Formula & Space group & Case & Theory & Share of the lattice thermal conductivity that is tunnelling between modes at 300 K by the Boltzmann equation in HSE06, with one element's mass changed [%] & Share of the heat-carrying phonons' scattering that is by four-phonon collisions at 300 K by the Boltzmann equation in HSE06, with one element's mass changed [%] & Free path beyond which half of the heat is carried at 300 K by the Boltzmann equation in HSE06, with one element's mass changed [nm] & Lattice thermal conductivity along a at 300 K by the Boltzmann equation in HSE06, with one element's mass changed [W/(m K)] & Lattice thermal conductivity along b at 300 K by the Boltzmann equation in HSE06, with one element's mass changed [W/(m K)] & Lattice thermal conductivity along c at 300 K by the Boltzmann equation in HSE06, with one element's mass changed [W/(m K)] \\
\hline
ScGa(BO$_{3}$)$_{2}$ & R$\bar{3}$ & temperature: 300, mass of: Ga, mass: 27.0 & Boltzmann equation in the hybrid HSE06, with Ga's mass set to 27 & 2.08 & 3.6 & 34.0 & 18.97 & 18.97 & 17.70 \\
LaYO$_{2}$(O$_{2}$) & Cm & temperature: 300, mass of: Y, mass: 138.9 & Boltzmann equation in the hybrid HSE06, with Y's mass set to 138.9 & 2.54 & 5.0 & 27.7 & 7.87 & 7.38 & 5.87 \\
AgAlSi2As4 & I-4 & temperature: 300, grain: 50, mass of: Ag, mass: 300.0 & Boltzmann equation in the hybrid HSE06, with Ag's mass set to 300 & 0.89 & 13.5 & 196.1 & 9.17 & 9.17 & 7.94 \\
delafossite CuScO$_{2}$ & R$\bar{3}$m & temperature: 300, mass of: Cu, mass: 23.0 & Boltzmann equation in the hybrid HSE06, with Cu's mass set to 23 & 0.43 & 9.7 & 151.9 & 28.83 & 28.83 & 51.30 \\
BeSiN2 & P-4m2 & temperature: 300, mass of: Be, mass: 28.1 & Boltzmann equation in the hybrid HSE06, with Be's mass set to 28.1 & 0.07 & 1.9 & 142.3 & 150.97 & 150.97 & 103.58 \\
B$_{2}$AsP & I$\bar{4}$2d & temperature: 300, mass of: B, mass: 69.7 & Boltzmann equation in the hybrid HSE06, with B's mass set to 69.7 & 0.00 & 2.0 & 539.2 & 113.13 & 113.13 & 114.89 \\
cubic double perovskite Sr$_{2}$AlTaO$_{6}$ & - & temperature: 300, mass of: Sr, mass: 152.0 & Boltzmann equation in the hybrid HSE06, with Sr's mass set to 152 & 6.78 & 12.5 & 5.9 & 8.61 & 8.61 & 8.61 \\
InAlF$_{6}$ & P312 & temperature: 300, mass of: In, mass: 45.0 & Boltzmann equation in the hybrid HSE06, with In's mass set to 45 & 3.16 & 10.7 & 36.6 & 8.67 & 8.67 & 14.59 \\